r²SCAN+rVV10 run on amorphous SiOCN with 11% H (modelled as Si40O40N18C10H14), reaction Si-N + H2 → Si-H + H-N of one molecule with one Si-N bond, at one 1.77 Å bond picked as typical, with the attacked Si bonded to 1 O, 2 N and 1 C, and the leaving N to 3 Si at angles of 107° and 122° to the bond (remark: the glass is a bond-switching model; the attacked bond doesn't fully break) finished: calculated Γ-point band gap of the cell at the transition state = 4.52 eV, calculated zone-centre energy gap of the cell at the product geometry = 4.35 eV
r²SCAN+rVV10 run on amorphous MgAl2O4, reaction Al-O + H2O → Al-OH + H-O of one molecule with one Al-O bond, at one 1.83 Å bond picked for a low transition state, with the attacked Al bonded to 4 O, and the leaving O to 3 Al at angles of 112° and 131° to the bond (remark: a learned potential made the glass) finished: calculated supercell bandgap at the Γ point prior to insertion of the molecule = 3.99 eV, calculated HOMO–LUMO gap of the reactant-complex cell at Γ = 4.07 eV, calculated Γ-point band gap of the cell at the transition state = 4.07 eV, calculated zone-centre energy gap of the cell at the product geometry = 4.11 eV
PBE0-D3(BJ) on r²SCAN+rVV10 geometries run on amorphous Zr2Al2O7, reaction Zr-O + H2O → Zr-OH + H-O of one molecule with one Zr-O bond, at one 2.38 Å bond picked as typical, with the attacked Zr bonded to 7 O, and the leaving O to 1 Al and 3 Zr at angles of 87°, 90° and 129° to the bond (remark: a learned potential made the glass; the molecule splits at another bond first; the attacked bond doesn't fully break) finished: calculated zone-centre energy gap of the cell at the product geometry = 5.92 eV
PBE0-D3(BJ) on r²SCAN+rVV10 geometries run on amorphous Si40C44H60 (SiC:H, [H] = 42 at.%), reaction Si-Si + H2 → Si-H + H-Si of one molecule with one Si-Si bond, at one 2.4 Å bond picked as typical, with the attacked Si bonded to 3 C and 1 Si, and the leaving Si to 1 H, 1 C and 2 Si at angles of 106°, 107° and 115° to the bond (remark: the glass is a bond-switching model) finished: calculated supercell bandgap at the Γ point prior to insertion of the molecule = 4.57 eV, calculated HOMO–LUMO gap of the reactant-complex cell at Γ = 4.57 eV, calculated zone-centre energy gap of the cell at the product geometry = 4.51 eV
PBE0-D3(BJ) on r²SCAN+rVV10 geometries run on amorphous phase of Si3N4, reaction Si-N + NH3 → Si-NH2 + H-N of one molecule with one Si-N bond, breaking one 1.65 Å bond picked so that both TS and product lie low in energy, where the target Si has 4 bonds to N and the outgoing N has 3 to Si, the breaking one meeting the others at 118° and 132° (remark: a learned potential made the glass; the attacked bond doesn't fully break) finished: calculated Γ-point band gap of the cell at the transition state = 5.16 eV, calculated zone-centre energy gap of the cell at the product geometry = 5.07 eV
PBE0-D3(BJ) on r²SCAN+rVV10 geometries run on amorphous Si28B6P4O75 (BPSG, 3 B : 2 P : 14 Si), reaction P=O + HF → P(F)-OH of one molecule with one P=O bond, at one 1.46 Å bond picked for a low transition state and for a low product, with the attacked P bonded to 4 O, and the double bond's O to 1 P (remark: the glass is a bond-switching model; the highest of 2 saddles) finished: calculated Γ-point band gap of the cell at the transition state = 7.70 eV
r²SCAN+rVV10 run on methyl-terminated OSG (SiCOH) with Me/Si ≈ 0.67 (Si27C18O45H54 cell), reaction Si-CH3 + NH3 → Si-NH2 + CH4 of one molecule with one Si-CH3 bond, for one 1.83 Å Si–C bond selected for low product energy, attacked Si coordinated by 3 O and 1 C, leaving C by 3 H and 1 Si, at 110°, 111° and 113° to the breaking bond (remark: the glass is a bond-switching model) finished: calculated supercell bandgap at the Γ point prior to insertion of the molecule = 6.12 eV, calculated HOMO–LUMO gap of the reactant-complex cell at Γ = 5.18 eV, calculated Γ-point band gap of the cell at the transition state = 4.43 eV, calculated zone-centre energy gap of the cell at the product geometry = 5.01 eV
PBE0-D3(BJ) on r²SCAN+rVV10 geometries run on amorphous Si36N22C28H54 (SiCN:H, [H] = 39 at.%), reaction Si-C + H2S → Si-SH + H-C of one molecule with one Si-C bond, attack on Si bonded to 1 N and 3 C, cleaving one typical 1.9 Å bond to C that carries 1 H and 3 Si, at 104°, 110° and 121° to that bond (remark: the glass is a bond-switching model) finished: calculated supercell bandgap at the Γ point prior to insertion of the molecule = 5.46 eV, calculated HOMO–LUMO gap of the reactant-complex cell at Γ = 5.40 eV, calculated Γ-point band gap of the cell at the transition state = 5.18 eV, calculated zone-centre energy gap of the cell at the product geometry = 4.82 eV
PBE0-D3(BJ) on r²SCAN+rVV10 geometries run on hydrogen-free silicon oxycarbide glass with 9 atomic percent carbon (simulated as Si42C10O64), reaction Si-C + HF → Si-F + H-C of one molecule with one Si-C bond, at one 2.05 Å Si–C bond selected for a low transition-state energy, attacked Si coordinated by 2 O and 2 C, leaving C by 4 Si at 100°, 101° and 113° to that bond (remark: the glass is a bond-switching model) finished: calculated supercell bandgap at the Γ point prior to insertion of the molecule = 6.71 eV, calculated HOMO–LUMO gap of the reactant-complex cell at Γ = 6.71 eV, calculated Γ-point band gap of the cell at the transition state = 6.00 eV, calculated zone-centre energy gap of the cell at the product geometry = 6.86 eV
PBE0-D3(BJ) on r²SCAN+rVV10 geometries run on P2O5-SiO2 glass with an atomic ratio Si:P of 8:1 (model composition Si32P4O74), reaction P-O + H2 → P-H + H-O of one molecule with one P-O bond, one representative bond, r = 1.57 Å, attacked atom P (neighbors O ×4), leaving atom O (neighbors P ×1, Si ×1, bond angle 153°) (remark: the glass is a bond-switching model; the highest of 2 saddles; the H passes by way of another atom; a higher saddle may lie on the way) finished: calculated Γ-point band gap of the cell at the transition state = 6.74 eV
PBE0-D3(BJ) on r²SCAN+rVV10 geometries run on amorphous organosilicate dielectric (SiCOH) with a CH2 bridge fraction of 0.25 (model composition Si32C16O48H32), reaction Si-C + H2 → Si-H + H-C of one molecule with one Si-C bond, attack on Si bonded to 1 O and 3 C, cleaving one typical 1.87 Å bond to C that carries 2 H and 2 Si, at 109°, 110° and 116° to that bond (remark: the glass is a bond-switching model) finished: calculated supercell bandgap at the Γ point prior to insertion of the molecule = 7.01 eV, calculated HOMO–LUMO gap of the reactant-complex cell at Γ = 7.07 eV, calculated Γ-point band gap of the cell at the transition state = 5.79 eV, calculated zone-centre energy gap of the cell at the product geometry = 7.03 eV
PBE0-D3(BJ) on r²SCAN+rVV10 geometries run on SiN:H (amorphous, H content 20 at.%, model Si44N62H26), reaction Si-H + H2S → Si-SH + H2 of one molecule with one Si-H bond, at one 1.48 Å Si–H bond selected for a low transition-state energy, attacked Si coordinated by 1 H and 3 N, leaving H by 1 Si (remark: the glass is a bond-switching model) finished: calculated supercell bandgap at the Γ point prior to insertion of the molecule = 5.73 eV, calculated HOMO–LUMO gap of the reactant-complex cell at Γ = 5.92 eV, calculated Γ-point band gap of the cell at the transition state = 5.35 eV, calculated zone-centre energy gap of the cell at the product geometry = 5.80 eV
PBE0-D3(BJ) on r²SCAN+rVV10 geometries run on amorphous phase of HfAl2O5, reaction Hf-O + HF → Hf-F + H-O of one molecule with one Hf-O bond, at one 2.07 Å bond picked for a low product, with the attacked Hf bonded to 7 O, and the leaving O to 2 Al and 1 Hf at angles of 103° and 104° to the bond (remark: a learned potential made the glass) finished: calculated supercell bandgap at the Γ point prior to insertion of the molecule = 6.57 eV
PBE0-D3(BJ) on r²SCAN+rVV10 geometries run on amorphous phase of Si2N2O, reaction Si-N + HF → Si-F + H-N of one molecule with one Si-N bond, for one 1.76 Å bond chosen to give a low-energy product, with 2 O plus 2 N around the Si under attack and 3 Si around the leaving N, at 116° and 130° to the bond (remark: a learned potential made the glass; the molecule splits at another bond first; the attacked bond doesn't fully break) finished: calculated zone-centre energy gap of the cell at the product geometry = 5.66 eV
PBE0-D3(BJ) on r²SCAN+rVV10 geometries run on amorphous Ta2O5, reaction Ta-O + NH3 → Ta-NH2 + H-O of one molecule with one Ta-O bond, at one 2.13 Å bond picked as typical, with the attacked Ta bonded to 6 O, and the leaving O to 3 Ta at angles of 98° and 147° to the bond (remark: a learned potential made the glass; the attacked bond doesn't fully break) finished: calculated Γ-point band gap of the cell at the transition state = 4.69 eV, calculated zone-centre energy gap of the cell at the product geometry = 5.54 eV
PBE0-D3(BJ) on r²SCAN+rVV10 geometries run on amorphous phase of Al2O3, reaction Al-O + H2 → Al-H + H-O of one molecule with one Al-O bond, at a typical 1.78 Å bond making Al–O–Al angles of 129° and 136°, target Al bonded to 5 O, leaving O to 3 Al (remark: a learned potential made the glass) finished: calculated supercell bandgap at the Γ point prior to insertion of the molecule = 6.23 eV, calculated HOMO–LUMO gap of the reactant-complex cell at Γ = 6.32 eV
PBE0-D3(BJ) on r²SCAN+rVV10 geometries run on amorphous phase of La2Si2O7, reaction Si-O + H2O → Si-OH + H-O of one molecule with one Si-O bond, attack on the Si of one SiO4 unit, at a 1.62 Å bond selected for a low-lying product, leaving O shared by 1 Si and 2 La at 100° and 145° to that bond (remark: a learned potential made the glass) finished: calculated supercell bandgap at the Γ point prior to insertion of the molecule = 6.68 eV, calculated HOMO–LUMO gap of the reactant-complex cell at Γ = 6.73 eV, calculated zone-centre energy gap of the cell at the product geometry = 6.74 eV
PBE0-D3(BJ) on r²SCAN+rVV10 geometries run on amorphous phase of Hf2Si2O5N2, reaction Hf-O + H2O → Hf-OH + H-O of one molecule with one Hf-O bond, single site selected for low ETS, d(Hf–O) = 2.02 Å, attacked Hf bonded to 3 O + 2 N, leaving O to 3 Hf, ∠Hf–O–Hf = 122° and 133° from this bond (remark: a learned potential made the glass; the attacked bond doesn't fully break) finished: calculated Γ-point band gap of the cell at the transition state = 4.93 eV, calculated zone-centre energy gap of the cell at the product geometry = 4.95 eV
PBE0-D3(BJ) on r²SCAN+rVV10 geometries run on amorphous Y2Si2O7, reaction Y-O + H2O → Y-OH + H-O of one molecule with one Y-O bond, at one 2.26 Å bond picked for a low product, with the attacked Y bonded to 8 O, and the leaving O to 1 Si and 2 Y at angles of 98° and 141° to the bond (remark: a learned potential made the glass; the attacked bond doesn't fully break) finished: calculated zone-centre energy gap of the cell at the product geometry = 6.89 eV
PBE0-D3(BJ) on r²SCAN+rVV10 geometries run on amorphous phase of HfO2, reaction Hf-O + NH3 → Hf-NH2 + H-O of one molecule with one Hf-O bond, local geometry of one site picked for low-energy transition and final states: 1.92 Å bond from the attacked Hf (7 O ligands) to the leaving O (bound to 2 Hf, 113° apart) (remark: a learned potential made the glass) finished: calculated supercell bandgap at the Γ point prior to insertion of the molecule = 6.44 eV, calculated HOMO–LUMO gap of the reactant-complex cell at Γ = 6.43 eV
PBE0-D3(BJ) on r²SCAN+rVV10 geometries run on amorphous phase of HfSiO4, reaction Hf-O + HCl → Hf-Cl + H-O of one molecule with one Hf-O bond, single site chosen for low TS energy, bond length: 2 Å, attacked Hf coordination: 6 O, leaving O coordination: 1 Si + 1 Hf, bond angle at that O: 164° (remark: a learned potential made the glass) finished: calculated supercell bandgap at the Γ point prior to insertion of the molecule = 6.72 eV
PBE0-D3(BJ) on r²SCAN+rVV10 geometries run on amorphous phase of InGaZnO4, reaction In-O + H2O → In-OH + H-O of one molecule with one In-O bond, at one 2.09 Å bond picked as typical, with the attacked In bonded to 5 O, and the leaving O to 1 Ga, 1 Zn and 1 In at angles of 102° and 137° to the bond (remark: a learned potential made the glass; the attacked bond doesn't fully break) finished: calculated Γ-point band gap of the cell at the transition state = 3.34 eV
PBE0-D3(BJ) on r²SCAN+rVV10 geometries run on amorphous ZrO2, reaction Zr-O + H2O → Zr-OH + H-O of one molecule with one Zr-O bond, at one 2.05 Å bond picked as typical, with the attacked Zr bonded to 7 O, and the leaving O to 3 Zr at angles of 98° and 140° to the bond (remark: a learned potential made the glass) finished: calculated supercell bandgap at the Γ point prior to insertion of the molecule = 5.95 eV, calculated HOMO–LUMO gap of the reactant-complex cell at Γ = 5.91 eV
PBE0-D3(BJ) on r²SCAN+rVV10 geometries run on amorphous Al2SiO5, reaction Si-O + HF → Si-F + H-O of one molecule with one Si-O bond, at one 1.72 Å bond picked for a low transition state, with the attacked Si bonded to 5 O, and the leaving O to 1 Si and 2 Al at angles of 98° and 132° to the bond (remark: a learned potential made the glass) finished: calculated supercell bandgap at the Γ point prior to insertion of the molecule = 6.47 eV